DFT results

CsNaSnSe3 (space group Cmcm) (gap: HSE06, wavelength: 589, thickness: 500) was studied in an independent-particle absorption spectrum (r2SCAN+rVV10, shifted to HSE06's gap), where its calculated height of the onset of absorption above the band gap equals 0.21 eV, its spread of the onset of absorption between polarisations equals 0.72 eV, its absorption coefficient at 589 nm equals 3.90 per μm, its limiting solar efficiency of a film 500 nm thick equals 24.5 %, its refractive index at 589 nm equals 2.37 and its birefringence at 589 nm equals 0.401.
PdGeF8 (space group #5) (gap: HSE06, wavelength: 589, thickness: 500) was studied in an independent-particle absorption spectrum (r2SCAN, shifted to HSE06's gap), where its calculated height of the onset of absorption above the band gap equals 0.43 eV, its spread of the onset of absorption between polarisations equals 0.14 eV, its absorption coefficient at 589 nm equals 0.00 per μm, its limiting solar efficiency of a film 500 nm thick equals 2.1 %, its refractive index at 589 nm equals 1.76 and its birefringence at 589 nm equals 0.045.
Within an independent-particle absorption spectrum (r2SCAN, shifted to HSE06's gap), KMgSb (space group #129) (gap: HSE06, wavelength: 589, thickness: 500) is found to have a calculated height of the onset of absorption above the band gap of 0.23 eV, a spread of the onset of absorption between polarisations of 0.41 eV, an absorption coefficient at 589 nm of 1.03 per μm, a limiting solar efficiency of a film 500 nm thick of 17.6 %, a refractive index at 589 nm of 3.18 and a birefringence at 589 nm of 0.231.
Within an independent-particle absorption spectrum (r2SCAN+rVV10, shifted to HSE06's gap), Sn2Ge5Te2I10 (space group P-3m1) (gap: HSE06, wavelength: 589, thickness: 500) is found to have a calculated height of the onset of absorption above the band gap of 0.23 eV, a spread of the onset of absorption between polarisations of 0.06 eV, an absorption coefficient at 589 nm of 6.66 per μm, a limiting solar efficiency of a film 500 nm thick of 19.2 %, a refractive index at 589 nm of 3.46 and a birefringence at 589 nm of 0.051.
Within an independent-particle absorption spectrum (r2SCAN+rVV10, shifted to HSE06's gap), K2Si5S11 (space group #1) (gap: HSE06, wavelength: 589, thickness: 500) is found to have a calculated height of the onset of absorption above the band gap of 0.18 eV, a refractive index at 589 nm of 2.29 and a birefringence at 589 nm of 0.045.
Within an independent-particle absorption spectrum (r2SCAN+U, shifted to HSE06's gap), Ba8Mn13Pd3O40 (space group #10) (gap: HSE06, wavelength: 589, thickness: 500) is found to have a calculated height of the onset of absorption above the band gap of 0.63 eV, a refractive index at 589 nm of 2.41 and a birefringence at 589 nm of 0.246.
Within an independent-particle absorption spectrum (r2SCAN+rVV10, shifted to G0W0's gap), YIn3Cl6 (space group #4) (gap: G0W0, wavelength: 589, thickness: 500) is found to have a calculated height of the onset of absorption above the band gap of 0.02 eV, a refractive index at 589 nm of 2.02 and a birefringence at 589 nm of 0.081.
Within an independent-particle absorption spectrum (r2SCAN+rVV10, shifted to HSE06's gap), Y2SiIBr (space group #156) (gap: HSE06, wavelength: 1310, thickness: 500) is found to have a calculated height of the onset of absorption above the band gap of 0.47 eV, a spread of the onset of absorption between polarisations of 0.57 eV, an absorption coefficient at 1310 nm of 12.36 per μm and a limiting solar efficiency of a film 500 nm thick of 7.1 %.